{"formula": "ZB InP", "xc": "PBE", "energy of formation [eV per atom]": -0.24, "observed": "formation enthalpy -22.3 kcal/mol (298 K)"}